Simulation summary

compound, space group, functional, vibrational Helmholtz free energy at 50 K [meV per atom], vibrational Helmholtz free energy at 100 K [meV per atom], vibrational Helmholtz free energy at 200 K [meV per atom], vibrational Helmholtz free energy at 298 K [meV per atom], vibrational Helmholtz free energy at 600 K [meV per atom], vibrational Helmholtz free energy at 1000 K [meV per atom]
ZnNi2IrO6, No. 146, r2SCAN+U, 66, 65, 57, 41, -42, -209
Ca4Mn2O7, No. 64, r2SCAN+U, 60, 59, 50, 32, -58, -233